We ran PBEsol on HSE06 geometries on the Fᵢ–F_O pair in monoclinic zirconium(IV) oxide (P2₁/c) (charge -1, spin 1/2, on the O site with 3 Zr at a mean 2.09 Å, about C1 symmetry, nucleus: Zr with 7 O at 2.05 to 2.21 Å, 4.08 Å from the atom with the most spin) (remark: hardly checked against measurements for such a metal; much of the isotropic part may be the PAW potential's error; the isotropic part is numerically unsure by about 3 MHz; the orbital term is left out, and may be large; the isotropic part lacks core polarization) and found that its ⁹¹Zr isotropic hyperfine coupling constant is -4.76 MHz.
We ran HSE06 on the Ti_Hf–Sc_Hf pair in hafnium zirconate (HfZrO₄) (Pc) (polar orthorhombic phase, Hf and Zr in alternate (001) planes, charge 0, spin 1/2, about C1 symmetry, nucleus: Zr with 7 O at 2.03 to 2.26 Å, 3.16 Å from the atom with the most spin) (remark: hardly checked against measurements for such a metal; a lower, rearranged state exists; the isotropic part is numerically unsure by about 3 MHz; the isotropic part lacks core polarization) and found that its ⁹¹Zr isotropic hyperfine coupling constant is 1.85 MHz.